First-principles data

## a single Ta adatom on β-Si3N4(10-10) with 4.5 NH2 and 4.5 NH per nm², unreacted with the surface
r²SCAN+rVV10 results
remark: this method missed its lab check
adsorption energy relative to the isolated gas-phase atom (positive = exothermic): 1.91 eV